Computed values

Calculations on triclinic C10H10O4Te2 in P-1, triclinic with G0W0+BSE yield an electron–hole binding energy of the lowest direct excitonic state of 1.130 eV, an EX (lowest bright state) of 3.791 eV and a n at 589 nm including e–h interaction of 1.900.

With SevenNet-l3i5 (machine-learned potential), we obtain for orthorhombic Cu5Co6Nb in Cmmm, orthorhombic a lowest zone-centre optic mode frequency (negative when imaginary) of 99.14 1/cm.